Computed values

beta-silicon nitride, P-for-Si substitution neighboring a P-for-Si substitution (PSi–PSi), charge -1, spin 1/2, about C1 symmetry, nucleus: N with 3 Si at 1.72 to 1.74 Å, 3.04 Å from the atom with the most spin; HSE06 (remark: this charge is never the stable one); isotropic ¹⁴N hfcc: 4.56 MHz; ¹⁴N anisotropic hyperfine constant b (A∥ = a + 2b): 1.74 MHz; ¹⁴N quadrupole coupling constant e²qQ/h: -2.46 MHz; asymmetry parameter of the electric-field-gradient (EFG) tensor: 0.15; N↑ − N↓ in the atom's Voronoi cell: 0.042 electrons; Ns↑ − Ns↓ in the atom's PAW sphere: 0.002 electrons
monoclinic hafnium oxide, N-for-O substitution neighboring a N-for-O substitution (NO–NO), charge +2, spin 1, on the O site with 3 Hf at a mean 2.08 Å and the O site with 3 Hf at a mean 2.08 Å, about C1 symmetry, nucleus: N with 1 N at 1.27 Å and 3 Hf at 2.26 to 2.35 Å, part of the defect, 1.27 Å from the atom with the most spin; HSE06; isotropic ¹⁴N hfcc: 9.98 MHz; ¹⁴N anisotropic hyperfine constant b (A∥ = a + 2b): -9.82 MHz; ¹⁴N quadrupole coupling constant e²qQ/h: -1.68 MHz; asymmetry parameter of the electric-field-gradient (EFG) tensor: 0.11; N↑ − N↓ in the atom's Voronoi cell: 0.747 electrons; Ns↑ − Ns↓ in the atom's PAW sphere: 0.015 electrons
zinc blende Si0.5Ge0.5, N-for-Si substitution (NSi), an ordered alloy, charge 0, spin 1/2, about Td symmetry, nucleus: N with 4 Ge at 2.11 to 2.13 Å, part of the defect, 2.11 Å from the atom with the most spin; r2SCAN on HSE06 geometries (remark: in a test radical the isotropic part was over 25% off the all-electron value); isotropic ¹⁴N hfcc: 211 MHz; ¹⁴N anisotropic hyperfine constant b (A∥ = a + 2b): 0.00 MHz
wurtzite aluminum nitride (P63mc), N vacancy neighboring an O-for-N substitution (VN–ON), charge +1, spin 1/2, about Cs symmetry, nucleus: N with 4 Al at 1.88 to 1.90 Å, 3.56 Å from the atom with the most spin, mean of 2 alike; PBEsol on HSE06 geometries; isotropic ¹⁴N hfcc: 11.2 MHz; ¹⁴N anisotropic hyperfine constant b (A∥ = a + 2b): 1.24 MHz; ¹⁴N quadrupole coupling constant e²qQ/h: -0.32 MHz; N↑ − N↓ in the atom's Voronoi cell: 0.030 electrons
rutile tin dioxide, N-for-O substitution (NO), charge 0, spin 1/2, about C2v symmetry, nucleus: N with 3 Sn at 2.10 to 2.11 Å, part of the defect and with the most spin; r2SCAN on HSE06 geometries (remark: in a test radical the isotropic part was over 25% off the all-electron value); isotropic ¹⁴N hfcc: 59.0 MHz; ¹⁴N anisotropic hyperfine constant b (A∥ = a + 2b): 41.4 MHz
wurtzite gallium nitride (P63mc), P-for-N substitution (PN), charge +1, spin 1/2, about C1 symmetry, nucleus: N with 4 Ga at 1.92 to 1.97 Å, 3.22 Å from the atom with the most spin; HSE06; isotropic ¹⁴N hfcc: 6.32 MHz; ¹⁴N anisotropic hyperfine constant b (A∥ = a + 2b): 5.44 MHz; ¹⁴N quadrupole coupling constant e²qQ/h: -0.50 MHz; asymmetry parameter of the electric-field-gradient (EFG) tensor: 0.64; N↑ − N↓ in the atom's Voronoi cell: 0.101 electrons; Ns↑ − Ns↓ in the atom's PAW sphere: 0.004 electrons
sinoite (disilicon dinitride oxide), C-for-N substitution neighboring a C-for-N substitution (CN–CN), charge +1, spin 1/2, about C1 symmetry, nucleus: N with 3 Si at 1.70 to 1.73 Å, 2.91 Å from the atom with the most spin; DD-PBE0 on HSE06 geometries (remark: this charge is never the stable one); isotropic ¹⁴N hfcc: 0.69 MHz; ¹⁴N anisotropic hyperfine constant b (A∥ = a + 2b): 1.10 MHz; ¹⁴N quadrupole coupling constant e²qQ/h: -2.03 MHz; N↑ − N↓ in the atom's Voronoi cell: 0.019 electrons
boron nitride (BN) (F-43m), nitrogen–boron divacancy (VN–VB), charge -1, spin 1/2, about Cs symmetry, nucleus: N with 3 B at 1.51 to 1.52 Å, with the most spin; r2SCAN on HSE06 geometries (remark: in a test radical the isotropic part was over 25% off the all-electron value); isotropic ¹⁴N hfcc: 66.4 MHz; ¹⁴N anisotropic hyperfine constant b (A∥ = a + 2b): 31.0 MHz
IGZO (InGaZnO4) (P2/m), N-for-O substitution neighboring an Al-for-Zn substitution (NO–AlZn), Ga and Zn ordered in rows, charge +1, spin 1/2, on the O site with 2 Ga and 2 Zn at a mean 2.03 Å, about Cs symmetry, nucleus: N with 1 Al at 1.91 Å and 2 Ga at 1.96 to 1.97 Å, part of the defect and with the most spin; PBEsol on HSE06 geometries; isotropic ¹⁴N hfcc: 23.1 MHz; ¹⁴N anisotropic hyperfine constant b (A∥ = a + 2b): 34.2 MHz; ¹⁴N quadrupole coupling constant e²qQ/h: 3.67 MHz; N↑ − N↓ in the atom's Voronoi cell: 0.732 electrons
wurtzite zinc oxide, N-for-O substitution neighboring a Cu-for-Zn substitution (NO–CuZn), charge 0, spin 1, about C1 symmetry, nucleus: N with 1 Cu at 1.82 Å and 3 Zn at 1.96 to 2.06 Å, part of the defect, 1.82 Å from the atom with the most spin; DD-PBE0 on HSE06 geometries; isotropic ¹⁴N hfcc: 18.9 MHz; ¹⁴N anisotropic hyperfine constant b (A∥ = a + 2b): 9.84 MHz; ¹⁴N quadrupole coupling constant e²qQ/h: 3.72 MHz; N↑ − N↓ in the atom's Voronoi cell: 0.769 electrons
diamond cubic Si (Fd-3m), B on Si's site next to N on Si's site, charge -1, spin 1/2, about C3v symmetry, nucleus: N with 3 Si at 1.83 to 1.84 Å, part of the defect, 3.48 Å from the atom with the most spin; PBEsol on HSE06 geometries (remark: sensitive to the k-mesh); isotropic ¹⁴N hfcc: 36.0 MHz; ¹⁴N anisotropic hyperfine constant b (A∥ = a + 2b): 0.08 MHz; ¹⁴N quadrupole coupling constant e²qQ/h: -2.95 MHz; N↑ − N↓ in the atom's Voronoi cell: 0.027 electrons
low quartz (silica), Sn-for-Si substitution neighboring a N-for-O substitution (SnSi–NO), charge 0, spin 1/2, about C1 symmetry, nucleus: N with 1 Si at 1.71 Å and 1 Sn at 1.99 Å, part of the defect and with the most spin; HSE06; isotropic ¹⁴N hfcc: 22.2 MHz; ¹⁴N anisotropic hyperfine constant b (A∥ = a + 2b): 40.6 MHz; ¹⁴N quadrupole coupling constant e²qQ/h: 4.95 MHz; asymmetry parameter of the electric-field-gradient (EFG) tensor: 0.74; N↑ − N↓ in the atom's Voronoi cell: 0.915 electrons; Ns↑ − Ns↓ in the atom's PAW sphere: 0.019 electrons